Calculated properties

We ran HSE on Fe2HfF8 [I-42m, tetragonal] and found that its a-axis lattice constant is 4.978 Å, its c-axis length is 10.60 Å, its volumetric mass density is 5.590 g/cc, its average distance from each atom to its closest neighbor is 2.039 Å and its separation of the closest pair of atoms is 2.005 Å.